DFT results

| Formula | Space group | System | Method | Remark | Result | experimental value |
|---|---|---|---|---|---|---|
| Ge₂In₂La₂O | I4/mmm | - | r2SCAN | - | elastic stiffness c33 153.9 GPa; elastic stiffness c44 24.47 GPa; polycrystalline Poisson's ratio ν (Hill average) 0.268; longitudinal sound speed in the polycrystalline material 4.109 km s⁻¹; transverse sound velocity vt of the polycrystalline aggregate 2.312 km s⁻¹; Debye temperature derived from elastic moduli 266.4 K | - |
| CdMnS2 | Cm | -1% biaxial strain in the (100) plane | PBEsol | - | length of lattice vector a 6.878 Å; lattice constant b 3.968 Å; c lattice constant 6.840 Å; calculated density 4.349 g/cm³; mean distance to the closest neighbouring atom 2.384 Å; shortest Cd–neighbor distance in the first coordination shell 2.491 Å | - |
| Kr | P6₃/mmc | at p = 0.5 GPa | TASK | - | orientationally averaged effective hole mass (harmonic average) 2.796 m0 | - |
| Ga6AsP5 | C222 | - | PET-MAD-S 1.6 (machine-learned potential) | - | formation energy per atom -0.50 eV/atom | - |
| NiPW | P-62m | uniaxial strain ε = -1.2% along [0001] | HSE06 | - | calculated band gap Eg 0.00 eV | - |
| Mo3Zn | Pm-3n | - | r2SCAN | - | density of states N(E) averaged over approximately EF ± 0.2 eV 0.610 states/eV per atom; polycrystalline shear modulus in the Voigt-Reuss-Hill approximation 108.7 GPa; E_VRH 283.1 GPa; elastic stiffness c11 432.0 GPa; elastic stiffness c12 142.2 GPa; elastic stiffness c44 89.54 GPa | - |
| AgHg2GaS2Se2 | Cm | - | HSE06 | - | calculated density 6.479 g/cm³; mean distance to the closest neighbouring atom 2.448 Å; length of lattice vector a 15.22 Å; lattice constant b 4.096 Å; c lattice constant 7.288 Å; β angle of the conventional unit cell 115.4 ° | - |
| Co₂Ge₃Ti₃W | Amm2 | - | PBEsol | - | volume per atom 14.0 Å³ per atom | - |
| GeHfPt | Pnma | - | HSE12s+SOC | - | calculated band gap Eg 0.00 eV | - |
| C₂SiTa | P-4m2 | at the lattice parameters of TiSiC₂ | PBEsol | - | density of states N(E) averaged over approximately EF ± 0.2 eV 0.509 states/eV per atom; ⟨vF⟩ 4.226 10⁵ m/s | - |
| RhSSb | Pmn2₁ | uniaxial strain ε = -0.75% along [100] | HSE06 | - | calculated smallest valence-to-conduction band gap at the same k-point 1.556 eV | - |
| SrPdNiGa5 | Imm2 | - | PET-OMat-S (machine-learned potential) | - | volume per atom 18.6 Å³ per atom | - |
| Ba₂Fe₁₃O₂₂ | Cmce | - | AM05 | - | density of states N(E) averaged over approximately EF ± 0.4 eV 0.936 states/eV per atom; degree of spin polarisation around EF -25.40 %; largest on-site spin moment 3.369 Bohr magnetons | - |
| Mg6S5Te | R3 | - | PBEsol | - | effective mass of electrons 0.24 m0 | - |
| NiBr2 | Pa-3 | - | PET-OMat-S (machine-learned potential) | not the ground state | bulk modulus 52 GPa | NiBr2 (R-3m): bulk modulus = 26.8 GPa |
| CaIn₄Pt₆Sr | P6/mmm | - | HSE06 | without LO-TO splitting | highest-frequency Γ mode without LO–TO splitting 229 cm-1 | - |